Simulation summary

Calculations on MgZnO2 [Pmmn] (-2% (010) biaxial strain) with DFT-PBEsol yield an energy relative to the unstrained cell of 7.638 meV/atom and a mean in-plane stress, positive in tension of -6.562 GPa. Calculations on Al2AsSb [R3m] (-1% (11-20) biaxial strain) with DFT-PBE yield a calculated smallest direct gap of 0.345 eV. Calculations on SnSiO4 [F-43m] with DFT-PBE yield a static dielectric constant of 4. Calculations on Sr2Ga3Al5 [P2] (uniaxial strain ε = -2.4% along [001]) with DFT-PBEsol yield a volume of 21 Å³/atom.